DFT results

Crystal; Symmetry; Theory; Mean atomic volume [Å^3/atom]
TiNbCu3Al3; P4mm; r²SCAN; 15
CaLaAsS; R3m, #160; PBEsol; 26